Simulation summary

AuBr (gold monobromide), two-dimensional crystal by HSEsol → electron affinity 3.08 eV